Simulation summary

| formula | symmetry | case | method | remark | result |
|---|---|---|---|---|---|
| CsCl-type LaTl | Pm-3m | - | r²SCAN + Boltzmann transport with electron-phonon scattering | this method missed its lab check | phonon contribution to the electrical resistivity at 295 K 57.5 μΩ cm; phonon-limited electron mean free path at 295 K, calculated as ρλ divided by the phonon-limited resistivity 4.25 nm |
| rock-salt ScS | Fm-3m | - | RPBE + Boltzmann transport with electron-phonon scattering | the same calculation in r2SCAN missed its lab check; the phonons aren't converged | phonon contribution to the electrical resistivity at 295 K 48.9 μΩ cm; phonon-limited electron mean free path at 295 K, calculated as ρλ divided by the phonon-limited resistivity 1.80 nm |
| D8m W5Si3 | - | - | PBEsol + Boltzmann transport | the same calculation in r2SCAN missed its lab check; the mean free path is too short for Boltzmann transport to be reliable | a-axis phonon-limited resistivity at 295 K 46.4 μΩ cm; ρ_ph along the c axis at 295 K 56.4 μΩ cm; direction-averaged phonon-limited resistivity at 295 K 49.3 μΩ cm |
| tetragonal YCo2B2 | I4/mmm, #139 | - | r²SCAN + Boltzmann transport | this method missed its lab check | a-axis phonon-limited resistivity at 295 K 14.5 μΩ cm; ρ_ph along the c axis at 295 K 9.33 μΩ cm; direction-averaged phonon-limited resistivity at 295 K 12.3 μΩ cm |
| orthorhombic LaPd | Cmcm, #63 | cell edges ordered a < c < b | r²SCAN + Boltzmann transport with electron-phonon scattering | this method missed its lab check | a-axis phonon-limited resistivity at 295 K 23.6 μΩ cm; ρ_ph along the b axis at 295 K 30.5 μΩ cm; ρ_ph along the c axis at 295 K 17.3 μΩ cm; electron-phonon resistivity ρ_e-ph at 295 K (inverse of the orientationally averaged conductivity) 22.5 μΩ cm; phonon-limited electron mean free path at 295 K, calculated as ρλ divided by the phonon-limited resistivity 5.45 nm |
| RhZn | Pm-3m | - | r²SCAN + Boltzmann transport with electron-phonon scattering | this method missed its lab check | phonon contribution to the electrical resistivity at 295 K 4.45 μΩ cm; phonon-limited electron mean free path at 295 K, calculated as ρλ divided by the phonon-limited resistivity 16.5 nm |
| cubic LiIrAl2 | Fm-3m, #225 | - | PBEsol + Boltzmann transport with electron-phonon scattering | the same calculation in r2SCAN missed its lab check | phonon contribution to the electrical resistivity at 295 K 9.45 μΩ cm; phonon-limited electron mean free path at 295 K, calculated as ρλ divided by the phonon-limited resistivity 8.91 nm |
| cubic Li2AuGa | F-43m, #216 | - | PBEsol + Boltzmann transport with electron-phonon scattering | the same calculation in r2SCAN missed its lab check | phonon contribution to the electrical resistivity at 295 K 8.19 μΩ cm; phonon-limited electron mean free path at 295 K, calculated as ρλ divided by the phonon-limited resistivity 10.8 nm |
| L12 Al3Zr | Pm-3m | - | RPBE + Boltzmann transport | the same calculation in r2SCAN missed its lab check | phonon contribution to the electrical resistivity at 295 K 10.3 μΩ cm; phonon contribution to the electrical resistivity at 373 K 13.5 μΩ cm; phonon contribution to the electrical resistivity at 673 K 25.6 μΩ cm |
| α-Ca | - | - | PBEsol + Boltzmann transport | - | phonon contribution to the electrical resistivity at 295 K 9.96 μΩ cm; phonon contribution to the electrical resistivity at 373 K 12.5 μΩ cm; phonon contribution to the electrical resistivity at 673 K 19.7 μΩ cm |
| hexagonal SrPd5 | P6/mmm, #191 | - | PBEsol + Boltzmann transport | the same calculation in r2SCAN missed its lab check | a-axis phonon-limited resistivity at 295 K 19.9 μΩ cm; ρ_ph along the c axis at 295 K 14.9 μΩ cm; direction-averaged phonon-limited resistivity at 295 K 17.9 μΩ cm |
| L12 TiIr3 | Pm-3m | - | PBEsol + Boltzmann transport with electron-phonon scattering | the same calculation in r2SCAN missed its lab check | phonon contribution to the electrical resistivity at 295 K 11.3 μΩ cm; phonon-limited electron mean free path at 295 K, calculated as ρλ divided by the phonon-limited resistivity 6.74 nm |
| D022 Al3Ta | - | - | RPBE + Boltzmann transport with electron-phonon scattering | the same calculation in r2SCAN missed its lab check | a-axis phonon-limited resistivity at 295 K 26.5 μΩ cm; ρ_ph along the c axis at 295 K 26.4 μΩ cm; electron-phonon resistivity ρ_e-ph at 295 K (inverse of the orientationally averaged conductivity) 26.5 μΩ cm; phonon-limited electron mean free path at 295 K, calculated as ρλ divided by the phonon-limited resistivity 20.8 nm |
| CsCl-type LiHg | Pm-3m, #221 | - | RPBE + Boltzmann transport with electron-phonon scattering | the same calculation in r2SCAN missed its lab check | phonon contribution to the electrical resistivity at 295 K 11.5 μΩ cm; phonon-limited electron mean free path at 295 K, calculated as ρλ divided by the phonon-limited resistivity 8.54 nm |
| Li2MgIn | Fm-3m | - | r²SCAN+SOC + Boltzmann transport | the same calculation in r2SCAN missed its lab check | phonon contribution to the electrical resistivity at 295 K 9.03 μΩ cm; phonon contribution to the electrical resistivity at 373 K 11.7 μΩ cm; phonon contribution to the electrical resistivity at 673 K 21.9 μΩ cm |
| tetragonal PtHg | P4/mmm, #123 | - | PBEsol + Boltzmann transport with electron-phonon scattering | the same calculation in r2SCAN missed its lab check | a-axis phonon-limited resistivity at 295 K 5.46 μΩ cm; ρ_ph along the c axis at 295 K 2.66 μΩ cm; electron-phonon resistivity ρ_e-ph at 295 K (inverse of the orientationally averaged conductivity) 4.04 μΩ cm; phonon-limited electron mean free path at 295 K, calculated as ρλ divided by the phonon-limited resistivity 28.4 nm |
| hcp Ru | - | - | PBEsol + Boltzmann transport | - | a-axis phonon-limited resistivity at 295 K 6.50 μΩ cm; ρ_ph along the c axis at 295 K 5.01 μΩ cm; direction-averaged phonon-limited resistivity at 295 K 5.92 μΩ cm |
| WC-type ZrTe | - | - | r²SCAN + Boltzmann transport with electron-phonon scattering | this method missed its lab check; its Fermi surface is small, so slight doping could change this greatly | a-axis phonon-limited resistivity at 295 K 56.6 μΩ cm; ρ_ph along the c axis at 295 K 25.4 μΩ cm; electron-phonon resistivity ρ_e-ph at 295 K (inverse of the orientationally averaged conductivity) 40.1 μΩ cm; phonon-limited electron mean free path at 295 K, calculated as ρλ divided by the phonon-limited resistivity 37.5 nm |
| D022 Al3V | I4/mmm | - | r²SCAN + Boltzmann transport with electron-phonon scattering | this method missed its lab check | a-axis phonon-limited resistivity at 295 K 37.7 μΩ cm; ρ_ph along the c axis at 295 K 26.6 μΩ cm; electron-phonon resistivity ρ_e-ph at 295 K (inverse of the orientationally averaged conductivity) 33.1 μΩ cm; phonon-limited electron mean free path at 295 K, calculated as ρλ divided by the phonon-limited resistivity 28.0 nm |
| body-centered cubic V | - | - | RPBE + Boltzmann transport with electron-phonon scattering | the mean free path is too short for Boltzmann transport to be reliable | phonon contribution to the electrical resistivity at 295 K 25.7 μΩ cm; phonon-limited electron mean free path at 295 K, calculated as ρλ divided by the phonon-limited resistivity 1.39 nm |
| hexagonal LaCu2 | P6/mmm, #191 | - | r²SCAN + Boltzmann transport with electron-phonon scattering | this method missed its lab check | a-axis phonon-limited resistivity at 295 K 16.4 μΩ cm; ρ_ph along the c axis at 295 K 27.7 μΩ cm; electron-phonon resistivity ρ_e-ph at 295 K (inverse of the orientationally averaged conductivity) 19.0 μΩ cm; phonon-limited electron mean free path at 295 K, calculated as ρλ divided by the phonon-limited resistivity 5.91 nm |
| cubic Li2AgSn | F-43m, #216 | - | PBEsol + Boltzmann transport with electron-phonon scattering | the same calculation in r2SCAN missed its lab check | phonon contribution to the electrical resistivity at 295 K 8.43 μΩ cm; phonon-limited electron mean free path at 295 K, calculated as ρλ divided by the phonon-limited resistivity 14.2 nm |
| TaPt3 | Pmmn | axes a < c < b | r²SCAN + Boltzmann transport with electron-phonon scattering | this method missed its lab check | a-axis phonon-limited resistivity at 295 K 25.3 μΩ cm; ρ_ph along the b axis at 295 K 27.7 μΩ cm; ρ_ph along the c axis at 295 K 67.1 μΩ cm; electron-phonon resistivity ρ_e-ph at 295 K (inverse of the orientationally averaged conductivity) 33.1 μΩ cm; phonon-limited electron mean free path at 295 K, calculated as ρλ divided by the phonon-limited resistivity 4.70 nm |
| D022 Al3Ti | - | - | r²SCAN + Boltzmann transport with electron-phonon scattering | this method missed its lab check | a-axis phonon-limited resistivity at 295 K 9.16 μΩ cm; ρ_ph along the c axis at 295 K 9.95 μΩ cm; electron-phonon resistivity ρ_e-ph at 295 K (inverse of the orientationally averaged conductivity) 9.41 μΩ cm; phonon-limited electron mean free path at 295 K, calculated as ρλ divided by the phonon-limited resistivity 15.2 nm |
| AuCu3-type YSn3 | Pm-3m, #221 | - | PBEsol + Boltzmann transport | the same calculation in r2SCAN missed its lab check; the phonons aren't converged; the mean free path is too short for Boltzmann transport to be reliable | phonon contribution to the electrical resistivity at 295 K 21.3 μΩ cm; phonon contribution to the electrical resistivity at 373 K 27.0 μΩ cm; phonon contribution to the electrical resistivity at 673 K 48.9 μΩ cm |
| PdTe2 | P-3m1 | - | r²SCAN + Boltzmann transport with electron-phonon scattering | this method missed its lab check; without dispersion, so weakly bound layers or chains may lie too far apart | a-axis phonon-limited resistivity at 295 K 21.8 μΩ cm; ρ_ph along the c axis at 295 K 26.1 μΩ cm; electron-phonon resistivity ρ_e-ph at 295 K (inverse of the orientationally averaged conductivity) 23.1 μΩ cm; phonon-limited electron mean free path at 295 K, calculated as ρλ divided by the phonon-limited resistivity 6.05 nm |
| Os2Al3 | I4/mmm | - | r²SCAN + Boltzmann transport | this method missed its lab check | a-axis phonon-limited resistivity at 295 K 9.92 μΩ cm; ρ_ph along the c axis at 295 K 40.5 μΩ cm; direction-averaged phonon-limited resistivity at 295 K 13.3 μΩ cm |
| L10 CuAu | P4/mmm, #123 | - | RPBE + Boltzmann transport with electron-phonon scattering | the same calculation in r2SCAN missed its lab check; the lattice has imaginary phonons at 295 K in one or more functionals | a-axis phonon-limited resistivity at 295 K 3.30 μΩ cm; ρ_ph along the c axis at 295 K 3.56 μΩ cm; electron-phonon resistivity ρ_e-ph at 295 K (inverse of the orientationally averaged conductivity) 3.39 μΩ cm; phonon-limited electron mean free path at 295 K, calculated as ρλ divided by the phonon-limited resistivity 24.6 nm |
| fcc ScH2 | - | - | RPBE + Boltzmann transport with electron-phonon scattering | the same calculation in r2SCAN missed its lab check | phonon contribution to the electrical resistivity at 295 K 13.4 μΩ cm; phonon-limited electron mean free path at 295 K, calculated as ρλ divided by the phonon-limited resistivity 9.65 nm |
| β′-CuZn | - | - | r²SCAN + Boltzmann transport | this method missed its lab check | phonon contribution to the electrical resistivity at 295 K 3.87 μΩ cm; phonon contribution to the electrical resistivity at 373 K 4.95 μΩ cm; phonon contribution to the electrical resistivity at 673 K 9.05 μΩ cm |
| L12 TiRh3 | - | - | RPBE + Boltzmann transport with electron-phonon scattering | the same calculation in r2SCAN missed its lab check | phonon contribution to the electrical resistivity at 295 K 13.8 μΩ cm; phonon-limited electron mean free path at 295 K, calculated as ρλ divided by the phonon-limited resistivity 5.17 nm |
| ZrSi2-type LuGe2 | - | - | RPBE + Boltzmann transport | the same calculation in r2SCAN missed its lab check | a-axis phonon-limited resistivity at 295 K 24.3 μΩ cm; ρ_ph along the b axis at 295 K 38.2 μΩ cm; ρ_ph along the c axis at 295 K 16.6 μΩ cm; direction-averaged phonon-limited resistivity at 295 K 23.5 μΩ cm |